Computed values

PbHf₂C [P6₃/mmc], -0.75% biaxial strain in the (0001) plane by DFT-HSE06 -> N(E) within ~0.2 eV of E_F 0.327 states/eV per atom, E_strained − E_unstrained 2.017 meV/atom, mean biaxial stress (tension positive) -2.449 GPa
In4Al2P3Sb3 [P3m1] by DFT-HSE06 (remark: doubtful: it includes the strain energy of another functional's geometry) -> ΔE_f -0.28 eV per atom